Calculated properties

- α-quartz SiO₂(0001) with 9.7 geminal silanols per nm², after adding 2.8 HF per nm², one impact of a neutral 25 eV Ar atom, incident along the normal, on a line that passes 1.49 Å from H 2.4 Å above the top and 1.65 Å from O 1.6 Å above the top, slab at 0 K, depths below the host's highest atom, negative above it: r2SCAN molecular dynamics (remark: the total energy wasn't well conserved; one trajectory, not a mean) kinetic energy of the substrate at t = 345.2 fs 7.07 eV, kinetic energy of the substrate at t = 385.7 fs 5.10 eV
- 4H-silicon carbide, O substitutional on C neighboring a Sc substitutional on Si, lowest-energy structure taken separately for each charge: r2SCAN meta-GGA (remark: not checked against measurements) lowest principal value of the elastic dipole tensor for q = -1, E_F = E_VBM (positive = expansive) 7.5 eV, intermediate principal value of the force dipole tensor (elastic dipole, positive for dilation of the crystal) in the -1 charge state, E_F at the valence band top 9.4 eV, P_max(q = -1, E_F = E_VBM), largest eigenvalue of the elastic dipole tensor (positive = expansion) 30.3 eV
- an extra Ti atom in amorphous Hf41Si11N48, relaxed from the largest voids, mean over sites: r2SCAN meta-GGA (remark: not checked against measurements; a learned potential made the glass) E_sol vs. bulk Ti -0.12 eV
- transition state 1 of the Si(NH₂)F₂-NHSiH₃ + H₂F₃⁻ reaction in water (Si-N cleavage, silicon nitride cluster model), 3 further explicit waters, etchant at 1 mol/L, associative path; at this point: Si-F forms and H transfer: B3LYP-D4/C-PCM d(Si–N) for the bond to the leaving group 1.696 Å, imaginary frequency (absolute value) 144 cm⁻¹, r(Si–F, forming) 2.471 Å, angle θ between the incipient bond and the bond to the leaving group (LG) 82 deg
- elementary step H₂O₂* + Cl* → OOH* + HCl* on Co(0001): r2SCAN+rVV10//rev-vdW-DF2 (remark: the same calculation in rev-vdW-DF2 missed its lab check; only an estimate, as no saddle converged; a reactant or product has no intact minimum) activation energy E_a (reference: reactants adsorbed separately) 1.27 eV
- amorphous In-Ga-Zn oxide (In:Ga:Zn = 4:2:3), metal with a share of the trapped electrons at interstitial H (charge -1; with two electrons trapped on metals): r2SCAN ΔSCF (remark: not checked against measurements; a learned potential made the glass; without the cell's charged background, about 0.2 eV higher per unit of positive charge; most sites may ionize in a larger cell; some sites include a lasting rearrangement of the glass; most sites are probably less stable than at charge +1) In 3d BE shift vs. the defect-free film's In mean (average of 30 In sites) -0.46 eV, lowest shift in In 3d core-electron binding energy (ΔCEBE) among 30 indium sites, measured from the indium mean in the defect-free film -0.98 eV, In 3d binding energy minus its mean over In atoms in the defect-free film, highest of 30 sites where the atom in question is In 0.09 eV, mean In 3d core-level binding-energy shift over the 9 sites bonded to 3 O (relative to the In mean in the defect-free film) -0.45 eV, mean In 3d core-level binding-energy shift over the 16 sites bonded to 4 O (relative to the In mean in the defect-free film) -0.47 eV
- rutile tin dioxide, In substitutional on Sn, charge +1, spin 1, about C2v symmetry, nucleus: Sn with 6 O at 2.04 to 2.07 Å, 4.76 Å from the atom with the most spin, mean of 2 alike: HSE06 hybrid DFT (remark: the isotropic part lacks core polarization) ¹¹⁹Sn isotropic hyperfine parameter 5.31 MHz, anisotropic ¹¹⁹Sn hyperfine coupling constant b (A∥ = a + 2b) 0.13 MHz
- reaction Si2Cl6* → 2 SiCl3* on Co/Si-terminated CoSi(100) precovered with 2.6 acac per nm², 1.56 nm² cell, acac: acetylacetonate: RPBE//rev-vdW-DF2 (remark: a lower path, on which other bonds change too, may exist) apparent activation energy relative to the gas-phase reactant 4.10 eV
- magnesium oxide (Fm-3m), Sc substitutional on Mg neighboring a Ti substitutional on Mg, charge +1, spin 1, about C2v symmetry, nucleus: O with 6 Mg at 2.08 to 2.11 Å, 4.7 Å from the atom with the most spin, mean of 2 alike: r2SCAN on HSE06 geometries ¹⁷O NQCC 0.19 MHz, net spin within the atom's Voronoi cell 0.001 electrons
- zinc blende indium phosphide, Au substitutional on In, charge +1, spin 3/2, about Td symmetry, nucleus: In with 4 P at 2.56 to 2.57 Å, 8.33 Å from the atom with the most spin, mean of 12 alike: r2SCAN on HSE06 geometries (remark: the ground state is unsure) net spin within the atom's Voronoi cell 0.003 electrons
- a-In-Ga-O (cation ratio In:Ga = 2:1), O atom (bonded to 2 In and 2 Ga; 2.90 Å from the defect) at an O vacancy holding one H (charge -1; as H on metal; the missing O was bonded to 1 In and 2 Ga; nearest metals Ga at 1.7 Å, Ga at 1.9 Å, In at 1.9 Å, In at 3.2 Å and In at 3.3 Å): r2SCAN meta-GGA (remark: such values missed their lab check; a learned potential made the glass; it may ionize in a larger cell; metals trap two of the electrons, and in HSE06 such forms are almost never as stable as charge +1) ¹⁷O quadrupole coupling constant (C_Q) -2.51 MHz, EFG asymmetry parameter η 0.67
- single Nb-for-W substitution in the uppermost atomic plane of W(100): rev-vdW-DF2 (remark: this method missed its lab check on pure metals) E_sub (Nb replacing W, solid Nb and W as references) -0.88 eV, segregation energy relative to the equivalent site 4.6 Å below the surface (negative if this site is favored) -0.70 eV
- the reaction CH2CN* → CHCN* + H* on Al-terminated NiAl(100): RPBE//rev-vdW-DF2 (remark: not checked against measurements) ΔE_rxn (species adsorbed separately) 0.23 eV
- interstitial Cl near the Si₄O₅N₂/Si(001) interface, depth 0.1 Å into Si measured from interface 2, 1 Si neighbours bonded at charge +1, 1 Si at charge -1, Fermi energy at the Si VBM, Cl₂-molecule reference: r2SCAN meta-GGA (remark: one site in one model; includes a wider rearrangement of the stack; not checked against measurements) ΔH_f (q = +1) -0.35 eV
- the gas-phase ligand exchange Cu(dmap)2 + AlCl3 → Cu(dmap)Cl + Al(dmap)Cl2, dmap: 1-dimethylamino-2-propoxide: ωB97X-D3(BJ) first reactant's reacting Cu–O bond length 1.88 Å, Mayer bond order of the reacting Cu-O bond in the first reactant 1.17, q_Hirshfeld(Cu) in the first reactant 0.57 e, bond distance d(Al–Cl) (reactant 2, reacting bond) 2.07 Å, Mayer bond order (MBO) of the reactive Al–Cl bond in the second reactant 1.27, Hirshfeld charge of the aluminum atom in the second reactant 0.54 e
- hydroxylated bixbyite In2O3(111), with 3.4 bridging OH per nm², reaction OH* + NH3 → NH2* + H2O (surface group's replacement), 1.78 nm² cell: HSE06-D3(BJ)//r2SCAN+rVV10 (remark: not checked against measurements) pre-reaction adsorption energy, negative when bound -1.10 eV, E(separated products) − E(separated reactants) 0.22 eV, E_rxn with the gaseous product still adsorbed, relative to the separated reactants -0.54 eV, E_des of the gaseous product 0.76 eV
- AlF₃ (amorphous), reaction Al* + 3 F* + 2 CO(g) → Al vacancy + AlF3(CO)2(g) at a top Al atom (originally bonded to 5 F), A = 1.39 nm² per surface cell: ωB97M-V//r2SCAN+rVV10 (remark: not checked against measurements; one site of one small amorphous model) energy of the overall reaction per atom removed 3.23 eV
- Cl-modified Ge(100) (3.1 Cl atoms/nm² added to the clean p(2×2) buckled-dimer surface), recoil ejection of Cl from the surface, 4.041 eV primary knock-on atom Cl in the topmost position, 1 Cl–Ge bond to the slab, directed along the normal toward vacuum, 1.28 nm² cell, 0 K, one simulation: r2SCAN molecular dynamics local moment μ_Cl (within atomic spheres, t = 13.14 fs) 0.00 Bohr magnetons, local moment μ_Cl (within atomic spheres, t = 25 fs) 0.00 Bohr magnetons, local moment μ_Cl (within atomic spheres, t = 42.73 fs) 0.00 Bohr magnetons, local moment μ_Cl (within atomic spheres, t = 65.66 fs) 0.41 Bohr magnetons, local moment μ_Cl (within atomic spheres, t = 92.35 fs) 0.45 Bohr magnetons
- clean Ir(111), band of the C-C stretch of CH bonded to two C and Co (the lower in wavenumber of 2 such; one mode per cell) at the reacting site after the step CoCp(CO)2 → Co(C5H5)(CO)* + CO*, A_cell = 1.0 nm²: DFT (PBEsol) (remark: the product may have lower forms) average interatomic distance in the bonds that stretch 1.428 Å
- borophosphosilicate glass (Si₂₈B₆P₄O₇₅, B:P:Si = 3:2:14), reaction B-O + HBr → B-Br + H-O of one molecule with one B-O bond, single representative site, bond length 1.38 Å, bond angle 142° at the leaving O, nearest neighbors 3 O for the attacked B and 1 B and 1 P for the leaving O: r2SCAN+rVV10 (remark: this method missed its lab check on reaction energies; the glass is a bond-switching model) free energy change of the reaction at 25 °C with every gaseous species at 1 bar 1.42 eV, free energy change of the reaction at 400 °C with every gaseous species at 1 bar 2.01 eV, free energy change of the reaction at 900 °C with every gaseous species at 1 bar 2.76 eV
- K/Nb co-doped perovskite CaTiO₃ (1 K_Ca + 1 Nb_Ti per 8 f.u.), P1, one SQS, σ_ij = 0, pseudocubic frame with a ≤ b ≤ c: PBEsol on r2SCAN+rVV10 geometries (remark: not checked against measurements) average oxygen Born charge along a -3.13 e, mean Born charge of oxygen in the b direction -3.06 e, mean oxygen Born dynamical charge along c -3.08 e
- amorphous indium gallium zinc oxide with an atomic ratio of In:Ga:Zn = 5:1:3, metal atom (of those within 4 Å) whose 1s level changes most at an O vacancy (charge +2): r2SCAN ΔSCF (remark: not checked against measurements; a learned potential made the glass; without the cell's charged background, about 0.2 eV higher per unit of positive charge; some sites aren't minima in HSE06; some sites include a lasting rearrangement of the glass) In 3d BE shift vs. the defect-free film's In mean (average of 13 In sites) 0.34 eV, lowest shift in In 3d core-electron binding energy (ΔCEBE) among 13 indium sites, measured from the indium mean in the defect-free film -0.07 eV, In 3d binding energy minus its mean over In atoms in the defect-free film, highest of 13 sites where the atom in question is In 1.05 eV
- SiH₂CH₃/iPr-dad-covered CoSi₂(111) (Si-terminated, 0.7 iPr-dad/nm²), 1.49 nm² cell, iPr-dad: 1,4-diisopropyl-1,4-diazabutadiene: r2SCAN+rVV10//rev-vdW-DF2 (remark: the same calculation in rev-vdW-DF2 missed its lab check on clean surfaces; the clean surface's cell may differ in width) coverage-induced change in adsorption energy from the clean surface (positive if weaker) -0.09 eV
- amorphous indium gallium zinc oxide with an atomic ratio of In:Ga:Zn = 10:1:1, In atom (with a share of the trapped electrons; neighbours O at 2.14, 2.15, 2.17 and 2.30 Å; nearest metal In at 3.00 Å; 1.72 Å from the defect) at an O vacancy (charge 0; the missing O was bonded to 4 In; nearest metals In at 1.7 Å, In at 2.0 Å, In at 2.5 Å, In at 2.9 Å and Zn at 3.7 Å): LAK on r2SCAN geometries (remark: such values missed their lab check, which had only other elements; a learned potential made the glass) ¹¹⁵In nuclear quadrupole coupling constant (C_Q) 117 MHz, EFG asymmetry parameter η 0.71
- the reaction SiH(CH3)3* → Si(CH3)3* + H* on Mo(110) precovered with 2.3 acac per nm², 1.75 nm² cell, acac: acetylacetonate: harmonic transition-state theory on RPBE//rev-vdW-DF2 (remark: the layer has a lower arrangement that the search missed; may be too fast, as any rise to the separated fragments isn't counted; the reactant is unbound in this method, so this means little) decadic logarithm of the forward rate coefficient in s⁻¹ at 200 °C -5.2, decadic logarithm of the forward rate coefficient in s⁻¹ at 300 °C -2.5, decadic logarithm of the forward rate coefficient in s⁻¹ at 400 °C -0.6
- SiH2Cl2 adsorbed on Si-terminated PtSi(011) (axes b < a < c) precovered with 3.8 CH3 per nm², lateral cell area: 1.58 nm²: RPBE//rev-vdW-DF2 (remark: the same calculation in rev-vdW-DF2 missed its lab check on clean surfaces) E_ads (negative if bound) 0.19 eV, coverage-induced change in adsorption energy from the clean surface (positive if weaker) -0.03 eV
- amorphous indium gallium zinc oxide with an atomic ratio of In:Ga:Zn = 3:2:1, O atom (bonded to 2 In, 1 Ga and 1 Zn; 2.77 Å from the defect) at an O vacancy with one H 2.0 Å away (charge -1; as H on metal; the missing O was bonded to 3 In and 1 Ga; the metals nearest to the vacant site are Ga at 1.8 Å, In at 1.8 Å, In at 2.2 Å, In at 2.4 Å and Ga at 3.8 Å): r2SCAN meta-GGA (remark: not checked against measurements; a learned potential made the glass; it may ionize in a larger cell; metals trap two of the electrons, and in HSE06 such forms are almost never as stable as charge +1; without the cell's charged background, about 0.2 eV higher per unit of positive charge; with the core hole its sign may differ) initial-state chemical shift of the O 1s binding energy from its mean in the defect-free film -0.36 eV, defect-induced initial-state shift in the O 1s binding energy of the same atom -0.06 eV
- amorphous In-Ga-Zn oxide (In:Ga:Zn = 1:3:6), Zn atom (bonded to 4 O at 1.94 to 2.05 Å) (the lower in coupling of 2 such), defect-free, quenched sample 7: r2SCAN with semicore states (remark: such values missed their lab check; a learned potential made the glass) ⁶⁷Zn quadrupole coupling constant (C_Q) 9.9 MHz
- tetragonal zirconia, Li substitutional on Zr: DD-RSH-CAM (remark: this charge state isn't settled) off-centre displacement of the Li atom at charge +2 0.60 Å, distance between Li and its nearest neighbor O in the 0 charge state 1.89 Å, off-centre displacement of the Li atom at charge 0 0.61 Å
- hydrogen interstitial near the heterointerface of an amorphous Al₂O₃ film on amorphous Si₃N₄, site in a-Si₃N₄ at 3.8 Å from interface no. 2, bound to 1 N in the +1 state and to 1 Si in the -1 state: HSE06 hybrid DFT (remark: one site in one model; its depth differs with its charge) total spin magnetisation in charge state -1 0.00 Bohr magnetons, shortest bond length of the H atom, to Si, charge state -1 1.466 Å, IAO atomic charge of H for the defect in charge state -1 -0.14 e
- gas-phase dissociative ionization e⁻ + ZrCl4(NCMe) → ZrCl3(NCMe) + Cl⁺ + 2 e⁻, NCMe: acetonitrile: CCSD(T)//ωB97X-D3(BJ) (remark: not checked against measurements) thermodynamic threshold (T = 0 K) 17.46 eV
- nitrogen atom adsorbed on Al/Co-terminated CoAl (110) at an Al(CH₃) precoverage of 6.6 per nm², lateral cell area: 0.91 nm²: optB88-vdW//rev-vdW-DF2 (remark: the same calculation in rev-vdW-DF2 missed its lab check on clean surfaces) E_f (vs. NH₃(g), H₂(g)) 0.89 eV, coverage-induced change in adsorption energy from the clean surface (positive if weaker) 0.87 eV